Computed values

We ran r2SCAN+rVV10 on Ba₃PdSi₅ in P-62m and found that its B0 is 64 GPa.
When CaTa₂O₆ in Pnma is calculated with r2SCAN meta-GGA, the B0 is 141 GPa.